First-principles data

* Cu₂CdSiSe₄ [P4̄2m]: r2SCAN meta-GGA ε_elec from r2SCAN 8.76